Within Ziman's formula (on r²SCAN's electron-phonon coupling, with PBEsol's spin-orbit correction), In3LiRbScTe6 (R3m, rhombohedral) (spin-orbit: if heavy) is found to have a temperature coefficient of the phonon-limited resistivity at room temperature (r2SCAN, with any spin-orbit correction) of 0.342 % per K.
CdCs2GeTe4 (C2/c, monoclinic) was studied in HSE, where its theoretical minimum vertical gap between the valence and conduction bands equals 1.31 eV and its theoretical E_g^SOC equals 1.18 eV.
Bi5Sb3C6H12Te10Cl4 (P1) was studied in HSE, where its theoretical minimum vertical gap between the valence and conduction bands equals 1.01 eV.
B3Be2C2N7 (P1, triclinic) was studied in rev-vdW-DF2, where its volume equals 6.0 Å^3/atom.